First-principles data

At the r²SCAN-D4//ωB97X-D3(BJ) level, the gas-phase ion-pair formation e⁻ + nOctSH → CH2CH2CH2CH2CH2CH2SH⁻ (rearranged) + C2H5⁺ + e⁻ (parent molecule: 1-octanethiol) (remark: not checked against measurements) shows a thermochemical threshold at 0 K of 9.24 eV. At the PBE0-D3(BJ)//ωB97X-D3(BJ) level, the gas-phase ion-pair formation e⁻ + Te(NH2)2 → Te(NH2)⁺ + NH2⁻ + e⁻ (remark: not checked against measurements; a ground state's spin is unsure) shows a thermochemical threshold at 0 K of 9.82 eV. At the B2GP-PLYP-D3(BJ)//ωB97X-D3(BJ) level, the gas-phase dissociative ionization e⁻ + tBuCl → tBu + Cl⁺ + 2 e⁻ (parent molecule: tert-butyl chloride) (remark: this method's mean absolute error is over its lab check's limit) shows a thermochemical threshold at 0 K of 16.39 eV. According to B2GP-PLYP-D3(BJ)//ωB97X-D3(BJ), the gas-phase dissociative electron attachment e⁻ + SiClI → SiI⁻ + Cl (remark: not checked against measurements) has a thermochemical threshold at 0 K of 2.80 eV. According to ωB97M-V//ωB97X-D3(BJ), the dipolar dissociation (DD) channel e⁻ + C2F5Br → [CF3]⁻ + [CF2Br]⁺ + e⁻ (gas phase) (parent molecule: bromopentafluoroethane) (remark: not checked against measurements) has a thermochemical threshold at 0 K of 10.42 eV. At the ωB97M-V//ωB97X-D3(BJ) level, the gas-phase dissociative electron attachment e⁻ + In(O)Me → InO⁻ + CH3 (remark: not checked against measurements) shows a thermochemical threshold at 0 K of 0.05 eV. According to ωB97M-V//ωB97X-D3(BJ), the gas-phase dissociative electron attachment e⁻ + RuCp(CO)2 → Ru(CO)2 + Cp⁻ (remark: not checked against measurements) has a thermochemical threshold at 0 K of 2.38 eV. At the ωB97M-V//ωB97X-D3(BJ) level, the gas-phase dissociative ionization e⁻ + SiMe3(nPr) → SiMe2(nPr)⁺ + CH3 + 2 e⁻ (remark: not checked against measurements) shows a thermochemical threshold at 0 K of 9.88 eV. At the ωB97M-V//ωB97X-D3(BJ) level, the gas-phase dissociative electron attachment e⁻ + GeF4 → GeF3 + F⁻ (remark: not checked against measurements) shows a thermochemical threshold at 0 K of 1.86 eV. According to ωB97M-V//ωB97X-D3(BJ), the gas-phase dissociative ionization e⁻ + MoOCl(OMe) → MoCl(OMe)⁺ + O + 2 e⁻ (remark: not checked against measurements) has a thermochemical threshold at 0 K of 14.06 eV. At the ωB97M-V//ωB97X-D3(BJ) level, the gas-phase dissociative ionization e⁻ + Ir(O2CH) → Ir + O2CH⁺ (rearranged) + 2 e⁻ (remark: not checked against measurements; a ground state's spin is unsure) shows a thermochemical threshold at 0 K of 10.76 eV. According to PBE0-D3(BJ)//ωB97X-D3(BJ), the gas-phase electron-impact dissociative ionization e + TaCl3Br2 → TaCl3Br⁺ + Br + 2e (remark: not checked against measurements) has a thermochemical threshold at 0 K of 10.02 eV. According to r²SCAN-D4//ωB97X-D3(BJ), the electron-induced ionization and fragmentation of an isolated GeH2I molecule into a weakly bound GeH2⁺ complex and atomic iodine (2 outgoing electrons) (remark: not checked against measurements) has a thermochemical threshold at 0 K of 11.00 eV. At the B2GP-PLYP-D3(BJ)//ωB97X-D3(BJ) level, the gas-phase dissociative ionization e⁻ + RuI2(CO) → RuI(CO) + I⁺ + 2 e⁻ (remark: not checked against measurements; includes a large, rough spin-orbit shift; a ground state's spin is unsure) shows a thermochemical threshold at 0 K of 12.79 eV. According to PBE0-D3(BJ)//ωB97X-D3(BJ), the gas-phase dissociative ionization e⁻ + SnMeF3 → SnF3 + CH3⁺ + 2 e⁻ (remark: not checked against measurements) has a thermochemical threshold at 0 K of 12.95 eV. According to PBE0-D3(BJ)//ωB97X-D3(BJ), the gas-phase dissociative ionization e⁻ + TiF(OH)3 → TiF(OH)2⁺ + OH + 2 e⁻ (remark: not checked against measurements) has a thermochemical threshold at 0 K of 12.34 eV. At the PBE0-D3(BJ)//ωB97X-D3(BJ) level, the gas-phase electron-impact dissociative ionization e + IrO2F → IrOF⁺ + O + 2e (remark: not checked against measurements) shows a thermochemical threshold at 0 K of 14.82 eV. According to B2GP-PLYP-D3(BJ)//ωB97X-D3(BJ), the gas-phase ion-pair formation e⁻ + nBuOH → nPr⁺ (rearranged) + CH2OH⁻ + e⁻ (parent molecule: 1-butanol) (remark: not checked against measurements) has a thermochemical threshold at 0 K of 11.03 eV. According to B2GP-PLYP-D3(BJ)//ωB97X-D3(BJ), the gas-phase dissociative ionization e⁻ + Ga(allyl)2 → Ga(allyl)⁺ + allyl + 2 e⁻ (remark: not checked against measurements) has a thermochemical threshold at 0 K of 7.89 eV. At the ωB97M-V//ωB97X-D3(BJ) level, the gas-phase dissociative ionization e⁻ + Te(iPr)2 → Te(iPr)⁺ + iPr + 2 e⁻ (remark: not checked against measurements) shows a thermochemical threshold at 0 K of 10.13 eV. According to r²SCAN-D4//ωB97X-D3(BJ), the gas-phase dissociative electron attachment e⁻ + nPrNH2 → C2H5 + CH2NH2⁻ (parent molecule: propylamine) (remark: not checked against measurements) has a thermochemical threshold at 0 K of 3.77 eV. According to PBE0-D3(BJ)//ωB97X-D3(BJ), dissociative electron capture by gaseous SbF2Br to give SbF2⁻ and atomic bromine (remark: not checked against measurements) has a thermochemical threshold at 0 K of 1.72 eV. At the B2GP-PLYP-D3(BJ)//ωB97X-D3(BJ) level, the gas-phase dissociative ionization e⁻ + Hf(vinyl)Cl3 → Hf(vinyl)Cl2 + Cl⁺ + 2 e⁻ (remark: not checked against measurements) shows a thermochemical threshold at 0 K of 18.20 eV. At the PBE0-D3(BJ)//ωB97X-D3(BJ) level, the gas-phase dissociative electron attachment e⁻ + WO(OH)2 → WO(OH) + OH⁻ (remark: not checked against measurements) shows a thermochemical threshold at 0 K of 3.50 eV. According to B2GP-PLYP-D3(BJ)//ωB97X-D3(BJ), dissociative electron capture by gaseous SiHF to give SiH⁻ and atomic fluorine (remark: not checked against measurements) has a thermochemical threshold at 0 K of 4.96 eV. At the PBE0-D3(BJ)//ωB97X-D3(BJ) level, the gas-phase dissociative electron attachment e⁻ + CuCp(C2Me2) → CuCp⁻ + MeC≡CMe (C2Me2: 2-butyne) (remark: not checked against measurements; a structure keeps a stray imaginary mode) shows a thermochemical threshold at 0 K of 0.88 eV. According to PBE0-D3(BJ)//ωB97X-D3(BJ), the gas-phase dissociative electron attachment e⁻ + BH2(OSiMe3) → BH2⁻ + OSiMe3 (remark: not checked against measurements; a ground state's spin is unsure) has a thermochemical threshold at 0 K of 5.96 eV. According to ωB97M-V//ωB97X-D3(BJ), the gas-phase dissociative ionization e⁻ + AlMe2(CF3) → AlMe(CF3) + CH3⁺ + 2 e⁻ (remark: not checked against measurements) has a thermochemical threshold at 0 K of 13.40 eV. According to ωB97M-V//ωB97X-D3(BJ), the gas-phase dissociative ionization e⁻ + TiI → Ti⁺ + I + 2 e⁻ (remark: not checked against measurements; unsure, as CCSD(T) disagrees; includes a large, rough spin-orbit shift) has a thermochemical threshold at 0 K of 9.44 eV. According to ωB97M-V//ωB97X-D3(BJ), the gas-phase dissociative ionization e⁻ + ZrCl2(NEt2) → ZrCl(NEt2)⁺ (rearranged) + Cl + 2 e⁻ (remark: not checked against measurements) has a thermochemical threshold at 0 K of 11.17 eV. At the CCSD(T)//ωB97X-D3(BJ) level, the gas-phase dissociative ionization e⁻ + SiMeCl3 → SiCl3⁺ + CH3 + 2 e⁻ (remark: not checked against measurements) shows a thermochemical threshold at 0 K of 11.85 eV. According to PBE0-D3(BJ)//ωB97X-D3(BJ), the gas-phase dissociative ionization e⁻ + RhCp(thf) → RhCp + THF⁺ + 2 e⁻ (thf: tetrahydrofuran) (remark: not checked against measurements) has a thermochemical threshold at 0 K of 9.78 eV.